Simulation summary

With PET-MAD-S 1.6 (machine-learned potential), we obtain for Cd2TiSnO6 in R3 (-1.6% biaxial strain in the (0001) plane) a total energy per atom referenced to zero strain of 6.770 meV per atom and a mean biaxial stress (tension positive) of -5.470 GPa.
With GFN1-xTB (tight binding), we obtain for ordered Ge₀.₅Si₂.₅C in Pmm2, orthorhombic (biaxially strained by -0.5% in the (001) plane) a total energy per atom referenced to zero strain of 0.565 meV per atom and a mean biaxial stress (tension positive) of -1.081 GPa.
Calculations on ScNb₃ in P2/m, monoclinic (uniaxially strained by -1% along [100]) with GGA-PBE (remark: doubtful) yield a total energy per atom referenced to zero strain of 0.410 meV per atom.
Calculations on SnPb₂SiGe₄ in Amm2, orthorhombic (biaxially strained by -1.5% in the (010) plane) with SevenNet-l3i5 (machine-learned potential) yield a total energy per atom referenced to zero strain of 2.946 meV per atom and a mean biaxial stress (tension positive) of -1.082 GPa.
Calculations on wurtzite Si₀.₅Ge₀.₅ in P6₃mc, hexagonal (uniaxially strained by -1.2% along [0001]) with DFT-LDA yield a total energy per atom referenced to zero strain of 1.858 meV per atom and an applied uniaxial stress (σ > 0 for tension) of -2.427 GPa.
Calculations on zircon-type gadolinium orthovanadate ((001)-plane biaxial strain: +2%, cell clamped out of plane) with SevenNet-0 (machine-learned potential) yield a total energy per atom referenced to zero strain of 8.168 meV per atom and a mean biaxial stress (tension positive) of 4.311 GPa.
Calculations on YScTa₂O₈ in P2, monoclinic (biaxially strained by +1.5% in the (010) plane) with r2SCAN meta-GGA yield a total energy per atom referenced to zero strain of 5.458 meV per atom and a mean biaxial stress (tension positive) of 4.964 GPa.
With PET-OMAD-S (machine-learned potential), we obtain for BaPbS₂ in R3̄m, rhombohedral (uniaxially strained by -2% along [112̄0]) a total energy per atom referenced to zero strain of 1.812 meV per atom and an applied uniaxial stress (σ > 0 for tension) of -0.990 GPa.
With Buckingham (force field), we obtain for rutile (titanium(IV) oxide) (uniaxially strained by +1% along [100]) a total energy per atom referenced to zero strain of 0.486 meV per atom and an applied uniaxial stress (σ > 0 for tension) of 1.530 GPa.
Calculations on Pb6S3SeTe2 in C2/m (+1% biaxial strain in the (100) plane, other dimensions held) with PET-OMAD-S (machine-learned potential) yield a total energy per atom referenced to zero strain of 1.947 meV per atom and a mean biaxial stress (tension positive) of 1.061 GPa.
Calculations on Cu₂CoSnS₄ (copper cobalt tin sulphide) in Fmm2, orthorhombic (biaxially strained by +2% in the (001) plane) with PET-OMat-S+D3(BJ) (machine-learned potential) yield a total energy per atom referenced to zero strain of 3.583 meV per atom and a mean biaxial stress (tension positive) of 1.434 GPa.
With SevenNet-0 (machine-learned potential), we obtain for Nb₄C₃Si MAX phase (uniaxially strained by -3% along [0001]) a total energy per atom referenced to zero strain of 6.653 meV per atom and an applied uniaxial stress (σ > 0 for tension) of -5.823 GPa.